HSE06 gives interstitial O near the interface of amorphous Al2O3 on amorphous InGa3Zn2O8 (0.9 Å into the amorphous InGa3Zn2O8 from interface 2, bonded to 1 Al + 1 In + 1 O at charge +2, bonded to 1 Ga + 1 In + 1 Zn at charge -2) (remark: one site in one model; the glass itself may hold the carrier; not converged with the cell's size; this method missed its lab check) a thermodynamic charge-state transition energy (+2/0) measured from the valence band top of amorphous InGa3Zn2O8 of 0.79 eV, a thermodynamic transition level (+2/0), energy below the conduction band minimum of amorphous InGa3Zn2O8 of 2.07 eV, a thermodynamic charge-state transition energy (+2/0) measured from the valence band top of amorphous Al2O3 of 0.41 eV and a thermodynamic transition level (+2/0), energy below the conduction band minimum of amorphous Al2O3 of 5.03 eV.

HSE06 gives interstitial Ir in α-Al2O3 (space group R-3c) (net spin 0 μB at charge +3 and 1 μB at charge +2, in a metastable form at charge +3) (remark: the same atoms are lower as another defect; such values missed their lab check) an emission bandwidth at 0 K for electron capture by a center of charge +3 of 0.79 eV and a PL FWHM (0 K, hole capture, initial charge +2) of 0.84 eV.

detailed balance with unit sticking on RPBE//rev-vdW-DF2 predicts that CFCOH adsorbed on Rh(211) (remark: the same calculation in rev-vdW-DF2 missed its lab check on binding energies) has a lg(k_des/s⁻¹) at T = 200 °C of -18.9, a lg(k_des/s⁻¹) at T = 300 °C of -12.3 and a lg(k_des/s⁻¹) at T = 400 °C of -7.7.

scalar-relativistic PBE0 gives a two-atom system of uncharged Be and Sn in free space (lowest electronic state found, relative to the separate atoms) (remark: not checked against measurements) a pair interaction energy at an interatomic distance of 0.125 Å of 9141.6 eV, a pair interaction energy at an interatomic distance of 0.15 Å of 6663.2 eV, a pair interaction energy at an interatomic distance of 0.2 Å of 3957.9 eV, a pair interaction energy at an interatomic distance of 0.25 Å of 2515.0 eV, a pair interaction energy at an interatomic distance of 0.3 Å of 1659.8 eV and a pair interaction energy at an interatomic distance of 0.35 Å of 1138.4 eV.

rev-vdW-DF2 predicts that the reaction Ru(cyclo[CCHCHCHCHCH])(tmm)* → Ru(tmm)* + cyclo[CCHCHCHCHCH]* on Ru(0001) (tmm: trimethylenemethane) (remark: this method missed its lab check) has an E_TS − E_IS, with the adsorbed reactant as initial state of 0.81 eV.

ωB97M-V//ωB97X-D3(BJ) gives anion dissociation (IrHF⁻ → IrF + H⁻, gas phase) (remark: not checked against measurements; includes a large, rough spin-orbit shift) a dissociation energy D_0 of 4.65 eV.

HISS predicts that C_i near the SiO2/4H-SiC interface on the polar c-plane faces (0.9 Å into the amorphous SiO2 from interface 1, the Si face, (0001), of 4H-SiC against SiO2, bonded to 1 C + 1 O + 1 Si at charge +2, bonded to 1 C + 2 Si at charge -2) (remark: one site in one model; the defect moves or rebonds away from this site; the same calculation in HSE06 missed its lab check) has a (+2/+1) charge transition level above the VBM of 4H-SiC of 1.16 eV, a (+1/0) charge transition level above the VBM of 4H-SiC of 1.97 eV, a (0/-1) charge transition level above the VBM of 4H-SiC of 2.75 eV and a (-1/-2) charge transition level above the VBM of 4H-SiC of 3.62 eV.

r²SCAN gives a Bi substitutional on Hf in baddeleyite-type HfO2 (in its lowest form at each charge) (remark: not checked against measurements) an algebraically smallest eigenvalue of P_ij, the elastic dipole tensor, in the -1 charge state with E_F at the valence-band edge (positive if the crystal expands) of 12.5 eV, a median eigenvalue of P_ij for q = -1 and E_F = E_v (positive = lattice expansion) of 16.2 eV and a largest principal elastic dipole component, q = -1, Fermi level referenced to and set at the VBM (positive sign for lattice dilation) of 20.0 eV.

r²SCAN gives an Ir substitutional on Si in zinc-blende GeSi (space group F-43m, #216) a closest iridium–germanium distance, charge state -1 of 2.34 Å and a magnitude of the Ir displacement from its lattice site for defect charge -1 of 0.22 Å.

CCSD(T)//ωB97X-D3(BJ) predicts that the gas-phase dissociative ionization e⁻ + SiHCl2I → SiCl2I⁺ + H + 2 e⁻ (remark: not checked against measurements) has a thermodynamic threshold (T = 0 K) of 11.36 eV.

ωB97M-V//r2SCAN+rVV10 with a CCSD(T) cluster correction gives the etch step (*NH)2(*O)SiF + HF(g) → (*NH)(*O)SiF2···*NH2 (HF adding across the Si-N back bond; NH in place of two of the site's O neighbours) on SiO2(101) (α-cristobalite) with a surface hydroxyl density of 4.9 nm⁻² in the form of single silanols (1.63 nm² cell) (remark: not checked against measurements) an adsorption energy of the unreacted molecule (negative = exothermic) of -0.41 eV and a reaction energy ΔE_r from the isolated reactants to the product of -0.25 eV.

PBEsol ΔSCF on r2SCAN+rVV10 geometries predicts that a C atom (bonded to 3 H and Si; one of 2 alike) of intact adsorbed SiMe2(NMe2)2 on bare RuAl(110) (coverage 1.00 per nm²) (remark: its lab check passed, but had no case like this; the hole is probably overscreened in this small cell) has a C 1s core-electron binding energy (CEBE) from E_F on a scale anchored to one measured line of 284.50 eV.